Calculated properties

[LAK on r2SCAN geometries] underdense amorphous InGaZnO4 of density 4.75 g/cm³, O atom (bonded to 1 In and 2 Ga; 2.64 Å from the defect) at interstitial H (charge -1; as H on metal; nearest metals Ga at 1.5 Å, In at 3.0 Å, Ga at 3.2 Å, Ga at 3.4 Å and Ga at 3.5 Å) (remark: such values missed their lab check; a learned potential made the glass; usually not the lowest form at this charge): ¹⁷O NMR quadrupolar coupling parameter C_Q = 4.96 MHz
[RPBE on r2SCAN geometries] tetragonal MoSi2 in I4/mmm, #139, vacancy-mediated migration of ruthenium, substitutional on the Mo site, paired with V_Mo (remark: not checked against measurements; may not be converged with the cell's size): solute–vacancy binding energy (positive = attractive) = 0.22 eV
[RPBE ΔSCF on r2SCAN+rVV10 geometries] adsorbate-free Mo(110), Si atom (in SiH; bonded to H, and to 3 Mo of the surface; one of 2 alike) of the adsorbed product of the step Si2H6 → SiH3* + SiH3*, adsorbate coverage of 0.89 per nm² (remark: not checked against measurements; the product may have lower forms): Si 2p3/2 CLS (reference: Si bonded to 3 H and Si in Si2H6 gas, adsorbate-free surface WF added) = -2.32 eV
[scalar-relativistic LDA] isolated system of one neutral nickel atom and one neutral copper atom, lowest state found, impact parameter b = 0, vs. Ecm (remark: not checked against measurements): closest-approach distance at 1000 eV = 0.531 Å, closest-approach distance at 3000 eV = 0.3798 Å
[r2SCAN meta-GGA] baddeleyite-type HfO2, strontium-for-hafnium substitution (SrHf), spin-polarized, total moment 1 μB at charge state -1 and 0 μB at charge state -2 (remark: one charge is never the lowest (negative U); from an extrapolated curve; such barriers missed their lab check, and real ones can be far lower): ΔEb for e⁻ capture (Marcus), initial charge state -1 = 1.90 eV
[r2SCAN meta-GGA] non-crystalline In–Ga–Zn oxide with [In]:[Ga]:[Zn] = 1:3:6, In atom (bonded to 5 O; 3.93 Å from the defect) at an O vacancy holding one H (charge +1; as H on metal; the missing O was bonded to 1 Ga and 2 Zn; nearest metals Ga at 1.8 Å, Zn at 1.9 Å, Zn at 2.3 Å, Zn at 2.6 Å and Ga at 3.3 Å) (remark: not checked against measurements; a learned potential made the glass; without the cell's charged background, about 0.2 eV higher per unit of positive charge; with the core hole its sign may differ): In 1s XPS binding energy shift (initial-state approximation) referenced to the mean of all In sites in the defect-free film = 0.04 eV, initial-state chemical shift of the In 1s XPS binding energy from the same atom's defect-free value = 0.08 eV
[DD-PBE0 on HSE06 geometries] monoclinic HfZrO4 in Pc, #7, hafnium vacancy defect (VHf), polar orthorhombic phase, Hf and Zr in alternate (001) planes, charge -1, spin 1/2, about C1 symmetry, nucleus: Zr with 7 O at 2.02 to 2.42 Å, 2.42 Å from the atom with the most spin (remark: the state is in doubt; the isotropic part lacks core polarization): ⁹¹Zr anisotropic hyperfine coupling constant b (A∥ = a + 2b) = -1.66 MHz
[r2SCAN on HSE06 geometries] 4H-SiC in P63mc, #186, complex formed by a carbon vacancy defect and an arsenic-for-silicon substitution (VC–AsSi), 4H polytype, charge +2, spin 1/2, on the hexagonal site of C and the hexagonal site of Si, about C3v symmetry, nucleus: C with 4 Si at 1.88 to 1.89 Å, 4.78 Å from the atom with the most spin, mean of 3 alike (remark: in a test radical the isotropic part was over 25% off the all-electron value): isotropic ¹³C hyperfine coupling constant = 7.06 MHz, b(¹³C) (where A∥ = a + 2b) = 1.23 MHz
[optB88-vdW//rev-vdW-DF2] the reaction SiBr3N(CH3)2* → N(CH3)2* + SiBr3* on Si-terminated C49-TiSi2(021) (axes a < c < b) (remark: not checked against measurements): ΔE of reaction with adsorbates at infinite separation = -0.80 eV
[r2SCAN+rVV10] H2S adsorbed on Si(100)-(2×1), with one H on each dimer atom, coverage 0.85 per nm², intact (remark: not checked against measurements): ΔE_ads (negative means binding) = -0.19 eV
[r2SCAN+rVV10] hydroxylated α-Al2O3(0001) with a bridging OH density of 15.3 nm⁻², band of the bend of CH bonded to two C and Hf (the 5th highest in wavenumber of 8 such; 2 modes per cell) at the reacting site after the step O-H* + Hf(MeCp)2Me(OMe) → O-Hf(MeCp)2(OMe)* + CH4, in-plane cell area of 1.4 nm² (remark: such values missed their lab check in r2SCAN+rVV10; the product may have lower forms): harmonic vibrational frequency of the band's lowest mode = 948 cm-1, upper end of the band's harmonic frequency range = 957 cm-1
[harmonic transition-state theory on r2SCAN+rVV10//rev-vdW-DF2] the reaction Al(C2H5)2* + CuI* → Al(C2H5)2I* + Cu* on Al-terminated θ-CuAl2(001) (remark: the same calculation in rev-vdW-DF2 missed its lab check on barriers): log10 k_fwd (s⁻¹ per site, unit coverages) at 200 °C = 4.1, log10 k_fwd (s⁻¹ per site, unit coverages) at 300 °C = 5.4, log10 k_fwd (s⁻¹ per site, unit coverages) at 400 °C = 6.3
[B2GP-PLYP-D3(BJ)//ωB97X-D3(BJ)] dissociation of AlH(NH2)2 into Al(NH2)2 and H in the gas phase (remark: not checked against measurements): bond dissociation energy at 0 K = 3.64 eV
[binary-encounter-Bethe (BEB) theory on Hartree-Fock orbitals with an ωB97M-V threshold] gaseous TaF5(OMe2), name: (dimethyl ether)pentafluorotantalum (remark: not checked against measurements; Hartree-Fock's electronic state may differ from DFT's): total ionisation cross section σ_ion for 12 eV electrons = 0.00342 Å², total ionisation cross section σ_ion for 15 eV electrons = 0.199 Å², total ionisation cross section σ_ion for 20 eV electrons = 1.55 Å², total ionisation cross section σ_ion for 30 eV electrons = 6.04 Å², total ionisation cross section σ_ion for 50 eV electrons = 11.0 Å², total ionisation cross section σ_ion for 70 eV electrons = 13.0 Å²
[PBE0-D3(BJ)] gaseous Ca(EtCp)2: magnitude of the dipole moment = 1.73 D, HOMO eigenvalue = -6.01 eV, calculated HOMO-LUMO energy gap = 5.56 eV, zero point energy = 731.5 kJ/mol, standard molar entropy at 298 K = 529 J/(mol K), harmonic IR peak position of the most intense band = 771 cm-1
[transition-state theory on r2SCAN+rVV10] clean TiN(100), bis(ethylcyclopentadienyl)ruthenium adsorbed on a full inhibitor layer of trimethoxy(propyl)silane (bound by Si(nPr)(OMe)3 → SiC5H13O2* + CH3O*; 1.7 per nm²), A = 1.78 nm² per cell (remark: not checked against measurements; its electronic state is in doubt; with estimated vibrations): Arrhenius Ea for molecular desorption at 250 °C = 0.57 eV, log10 of the prefactor of molecular desorption in s⁻¹ at 250 °C = 18.2, log10[k_des,mol (s⁻¹)] at 150 °C = 11.4, log10[k_des,mol (s⁻¹)] at 250 °C = 12.8
[HSE06-D3(BJ)//r2SCAN+rVV10] fivefold-coordinated site on ScF3(100), ligand transfer F* + Hacac → acac* + HF, which hands acac to a top Sc atom (originally bonded to 5 F), surface area of 1.62 nm² per cell (remark: r2SCAN+rVV10 missed its lab check on barriers; a higher saddle may lie on the way; a lower path may exist): forward activation barrier starting from the adsorbed reactant = 1.06 eV, ΔETS (relative to the separated reactants) = -0.75 eV, Ea,rev (from the adsorbed products) = 1.00 eV, overall barrier height with desorption, max(Ej − Ei) for state j after state i = 1.06 eV
[r2SCAN meta-GGA] cubic Al in Fm-3m, #225, [100] tensile test at a constant confining pressure of 4 GPa, other stresses relaxed, stress and strain measured from the hydrostatically compressed state: separation of the neighboring aluminum atoms pulled apart most under tensile loading to 0% strain = 2.783 Å, separation of the neighboring aluminum atoms pulled apart most under tensile loading to 1% strain = 2.793 Å, separation of the neighboring aluminum atoms pulled apart most under tensile loading to 2.5% strain = 2.808 Å, separation of the neighboring aluminum atoms pulled apart most under tensile loading to 5% strain = 2.835 Å, separation of the neighboring aluminum atoms pulled apart most under tensile loading to 7.5% strain = 2.864 Å, separation of the neighboring aluminum atoms pulled apart most under tensile loading to 10% strain = 2.895 Å
[r2SCAN+rVV10] porous OSG (SiCOH) with CH3/Si = 2/3 (Si27C18O45H54 cell), reaction Si-O + HBr → Si-Br + H-O of one molecule with one Si-O bond, product, one typical site with d(Si–O) = 1.62 Å and ∠Si–O–Si = 141° before reaction, attacked Si bound to 3 O + 1 C, leaving O to 2 Si (remark: the glass is a bond-switching model): distance between the attacked Si and the leaving O = 3.46 Å, d(Si–Br) between the attacked atom and the Br from the molecule = 2.21 Å, distance between the attacking molecule's bromine and the transferring hydrogen = 3.03 Å, leaving O–transferred H separation = 0.97 Å
[ωB97M-V/C-PCM//B3LYP-D4] aqueous-phase scission of the Si-O linkage by HF with H3O⁺ in the Si(OSiH3)2(CH3)-OSiH3 cluster representing a low-κ organosilicate dielectric, 3 extra explicit H2O, [preassociated etchant] = 1 M, direct route, no adduct (remark: this method missed its lab check; the change with temperature is unreliable): log₁₀(k_TST/s⁻¹) per bond (80 °C, [preassociated etchant] = 1 M) = -2.8
[ωB97M-V/C-PCM//B3LYP-D4] HCl-mediated Si–O bond scission in the SiO2 model cluster Si(OH)2F-OSi(OH)3 in water, microsolvated by 3 additional H2O, c(preassociated etchant) = 1 mol/L, associative path (remark: this method missed its lab check; the change with temperature is unreliable): log₁₀(k_TST/s⁻¹) per bond (80 °C, [preassociated etchant] = 1 M) = -0.2
[r2SCAN+rVV10] vitreous Si4O5N2, one HF molecule, static, min.-energy site, 1 cell, d(center–nearest atom) = 2.69 Å in pristine glass, min. contact d(H···N) = 1.73 Å (remark: a learned potential made the glass; for the intact gas, which may also react with the glass): total Bader charge of the molecule = -0.06 e, molecular bond distance d_mol = 0.963 Å, maximum displacement magnitude among the glass matrix atoms = 0.05 Å, strain energy E_strain of the host glass = 0.06 eV
[transition-state theory on ωB97M-V//r2SCAN+rVV10] non-crystalline Si3N4 with 4.3 surface NH2 and 4.3 surface NH per square nanometer, MoO2Cl2 adsorbed on a full inhibitor layer of 1,2,4-triazole (bound by triazole + NH2* → C2H2N3* + NH3; 3.4 per nm²), A = 1.16 nm² per cell (remark: not checked against measurements; one patch of a glass that a learned potential made; the slab has a lower form; with estimated vibrations): Arrhenius Ea for molecular desorption at 400 °C = 1.29 eV, log10[k_des,mol (s⁻¹)] at 250 °C = 5.2, log10[k_des,mol (s⁻¹)] at 400 °C = 8.0, log10[k_des,mol (s⁻¹)] at 550 °C = 9.8
[ωB97M-V/C-PCM//B3LYP-D4] aqueous cleavage of the Ge-Si bond of Ge(OSiH3)(SiH3)2-SiH3 (a cluster model of SiGe under its native oxide) by water, adduct-free direct route in pure H₂O, 3 explicit waters in addition to the reactants (remark: this method missed its lab check; ωB97M-V's barriers for Ge and SiGe are far above those from measured etch rates): maximum Gibbs energy rise from the reactants or any minimum to a later transition state at 25 °C = 171.8 kJ/mol, lg(k/s⁻¹) per bond from Eyring theory in pure H2O at 25 °C = -17.3